When SiO$_2$ (space group #141) (anatase polymorph as input) is calculated with DFT-HSE06 (remark: doubtful: it includes the strain energy of another functional's geometry), the energy relative to the I41/amd structure is 210.2 meV/atom.